DFT results

compound & space group & case & method & remark & result \\
\hline
AlVO$_4$ & P2/c, No. 13 & neutral O vacancy (next to 1 Al and 2 V), calculated in a cell of 24 atoms & HSE & - & computed largest energy gap near the Fermi level 2.248 eV; computed electronic gap between occupied and empty levels 2.248 eV; net spin magnetisation per cell 2 μ_B; largest single-site spin moment (m$_{max}$) 0.825 μ_B \\
HfGeO$_4$ & P4/nbm, No. 125 & neutral Ge vacancy, calculated in a cell of 48 atoms & B1WC & doubtful: a hybrid seldom loses a moment, so this one has probably kept a false state from its start & computed largest energy gap near the Fermi level 4.446 eV; computed electronic gap between occupied and empty levels 1.087 eV; net spin magnetisation per cell 0.000 μ_B; largest single-site spin moment (m$_{max}$) 0.000 μ_B \\
InMoO$_4$F & C2/m, No. 12 & - & r2SCANh & - & computed largest energy gap near the Fermi level 5.342 eV; computed electronic gap between occupied and empty levels 5.342 eV \\
Na2BaSiSe4 & I-42m & neutral Se-on-Na antisite, 32-atom cell & r2SCAN+D4 & - & computed largest energy gap near the Fermi level 0.918 eV; computed electronic gap between occupied and empty levels 0.000 eV \\